Calculated properties

[DFT (PBEsol)] TiZrN2 in P4/mmm: total DOS at the Fermi energy = 0.404 states/eV per atom, average electron speed at the Fermi level = 7.537 10⁵ m/s, Voigt–Reuss–Hill shear modulus = 172.5 GPa, E_Hill = 428.6 GPa, single-crystal elastic constant C11 = 497.0 GPa, single-crystal elastic constant C12 = 203.3 GPa
[DFT-LDA] NbSeTe in R3m, on the lattice of MoSeTe: total DOS at the Fermi energy = 1.312 states/eV per atom, average electron speed at the Fermi level = 2.156 10⁵ m/s
[DFT (PBE)] Fe2Cu2InAl in P-6m2, at 5 GPa: total DOS at the Fermi energy = 1.001 states/eV per atom, spin polarisation of the electronic states near the Fermi level = -64.99 %, largest local spin magnetic moment μ_spin = 2.296 μ_B
[DFT (PBEsol)] SmAuSn in P63mc: total DOS at the Fermi energy = 4.164 states/eV per atom, spin polarisation of the electronic states near the Fermi level = 87.15 %, largest local spin magnetic moment μ_spin = 5.378 μ_B
[DFT (PBE)] NiAs-type AlAs in P63/mmc, at 4 GPa: total DOS at the Fermi energy = 0.185 states/eV per atom
[DFT-LDA] Ca2TiNbSe6 in P-3m1: total DOS at the Fermi energy = 0.219 states/eV per atom
[r2SCAN+SOC] CoSb6Te2 in P-62m, at 4 GPa (remark: doubtful): total DOS at the Fermi energy = 0.605 states/eV per atom
[DFT (r2SCAN)] VHf in R-3m: total DOS at the Fermi energy = 1.560 states/eV per atom, average electron speed at the Fermi level = 3.925 10⁵ m/s
[DFT (PBEsol)] GaAs in P63/mmc, at 12 GPa: total DOS at the Fermi energy = 0.364 states/eV per atom
[AM05] Al2Nb in Fddd: total DOS at the Fermi energy = 1.105 states/eV per atom
[DFT (PBE)] NbTaC in P3m1, -1.5% biaxial strain in the (11-20) plane: total DOS at the Fermi energy = 0.263 states/eV per atom, strain energy = 10.21 meV per atom, mean biaxial stress (tension positive) = -7.778 GPa
[rev-vdW-DF2] WReS2Se2 in P-6m2, +2% uniaxial strain along [1-100]: total DOS at the Fermi energy = 0.483 states/eV per atom
[r2SCAN+rVV10] Sn2GeTe3S2Se in P3m1: total DOS at the Fermi energy = 0.391 states/eV per atom
[r2SCAN+SOC] Pt2GeSi in Pmn21, +2% biaxial strain in the (010) plane: total DOS at the Fermi energy = 0.228 states/eV per atom
[RPBE] TiSi2 in Immm: total DOS at the Fermi energy = 0.472 states/eV per atom, average electron speed at the Fermi level = 6.040 10⁵ m/s
[vdW-DF-cx] CuNiV in Imm2, +3% uniaxial strain along [001], other dimensions held: total DOS at the Fermi energy = 0.702 states/eV per atom, average electron speed at the Fermi level = 3.397 10⁵ m/s
[DFT-LDA] SnNbC2 in P-4m2: total DOS at the Fermi energy = 0.547 states/eV per atom, average electron speed at the Fermi level = 4.097 10⁵ m/s
[optB86b-vdW] Al3GaTi4 in Pmmm: total DOS at the Fermi energy = 0.873 states/eV per atom
[WC] MoTa in Cmmm: total DOS at the Fermi energy = 0.653 states/eV per atom, average electron speed at the Fermi level = 6.961 10⁵ m/s
[DFT (r2SCAN)] Zr3Sc in Pm-3m, on the lattice of CeZr3 (remark: doubtful): total DOS at the Fermi energy = 1.672 states/eV per atom
[DFT-LDA] AlGaNP in Pmm2, -0.5% uniaxial strain along [100]: total DOS at the Fermi energy = 0.040 states/eV per atom
[LDA (VWN)] Ag3Li in P63/mmc, +1% biaxial strain in the (0001) plane: total DOS at the Fermi energy = 0.317 states/eV per atom
[DFT-LDA] RuNiAl2 in P4/mmm, +3.6% uniaxial strain along [001]: total DOS at the Fermi energy = 0.349 states/eV per atom, average electron speed at the Fermi level = 5.452 10⁵ m/s, strain energy = 12.26 meV per atom, longitudinal stress in uniaxial tension (+) or compression (−) = 8.464 GPa
[RPBE] VB in Fm-3m: total DOS at the Fermi energy = 0.275 states/eV per atom, average electron speed at the Fermi level = 4.097 10⁵ m/s